Crystal & Space group & Functional & Result \\
\hline
Fe$_3$Si & Fm$\bar{3}$m & phonons alone in PBEsol, with the spins held in order, at 300 K & phonon-limited electron mean free path at room temperature 4.9 nm \\
antiperovskite Fe$_3$PtN & - & phonons alone in PBEsol, with the spins held in order, at 300 K & phonon-limited electron mean free path at room temperature 8.3 nm; phonon-limited electrical resistivity at room temperature 23.37 μΩ-cm \\